Computed values

3R-MoSe2 (R3m), sheet, 3 layers
functional: DFT-LDA
remark: doubtful
ionization potential: 5.3 eV

trigonal CuInSSe (P3m1), lead-on-indium substitution, 1 in 9
functional: SevenNet-0 (machine-learned potential)
substitution energy: 0.5 eV

Ti₂CGe MAX phase, silicon-on-carbon substitution, 12.5% Si
functional: optB86b-vdW
density of states within about 0.4 eV of the Fermi level: 0.441 states/eV per atom

orthorhombic FeCoB₂(100) surface (Pmn2₁), 7.5 Å film
functional: DFT (PBEsol)
magnetic moment: 0.3 μB/atom

Mg2SSe (P4/mmm)
functional: HSE06@PBE
computed smallest direct gap: 3.241 eV

B2Te5 (I4/m), neutral Cu interstitial, 28-atom cell, Te-rich
functional: PET-MAD-S 1.6+D3(BJ) (machine-learned potential)
formation energy: 0.3 eV

Mo3Se2S4, neutral Se vacancy in a sheet, 36-atom cell
functional: HSE06 hybrid DFT
remark: doubtful
electron affinity: 4.4 eV

rhombohedral W₄Se₇S (R3m), freestanding sheet, 1 layer
functional: HSE06@PBE
computed band gap: 2.0 eV

trigonal Ga₃P₂As(11-20) surface (P3m1), 3.9 Å film
functional: r2SCAN meta-GGA
ionization potential: 5.7 eV

As4P3Br3 (Cm)
functional: PBEsol+D3
electron effective mass: 0.27 m_e

hexagonal BiTaN₂S (P-6m2)
functional: LAK
density of states within about 0.4 eV of the Fermi level: 0.105 states/eV per atom

trigonal MoWS₃Se (P3m1), neutral molybdenum vacancy (next to 3 S and 3 Se), 36-atom cell
functional: PBE+D3(BJ)
mean outward shift of the defect site's first shell of neighbours: -0.030 Å
largest shift of a host atom: 0.141 Å

monoclinic Pd₂GeSi (P2₁/m)
functional: DFT (PBE)
formation energy: -0.5 eV/atom

α-Hg₃S₂Cl₂, selenium-on-chlorine substitution, 25% Se
functional: mBJ
net spin moment of the cell: 1 μB
largest spin moment on one atom: 0.533 μB

tetragonal V₂Al₅ (P4/mbm)
functional: DFT (PBEsol)
volume: 15 Å³/atom

monoclinic AlGaCl₆ (C2)
functional: PET-OMat-S+D3(BJ) (machine-learned potential)
bulk modulus: 20 GPa